Calculated properties

Crystal, Symmetry, Case, Method, Density of states within about 0.2 eV of the Fermi level [states/eV per atom]
Mg2InN, R-3m, "(11-20) facet, 4.8 Å thick", r²SCAN+D3(BJ)-ATM, 0.297
BaZnAl3, I-4m2, -, r²SCAN, 0.337